Computed values

Task: estimate the r2SCAN+SOC result for Sn2CaSrTe2S2 (space group P2/m, no. 10) (remark: doubtful: the cell and its end members may not have kept one structure).
Answer: formation energy referenced to the P2/m phases of SrCaSn2Te4 and SrCaSn2S4 115.3 meV per atom